Simulation summary

* ordered ScTe0.5Se0.5 (P-6m2, no. 187), +3% uniaxial strain along [0001]: SG4 density of states within about 0.2 eV of the Fermi level 0.830 states/eV per atom, mean Fermi velocity 3.033 10⁵ m/s, energy relative to the unstrained cell 4.670 meV/atom, uniaxial stress, positive in tension 1.908 GPa
* zinc-blende GaN (F-43m), +1.5% shear strain between [110] and [001]: GFN1-xTB (tight binding) energy relative to the unstrained cell 0.637 meV/atom, shear stress 1.045 GPa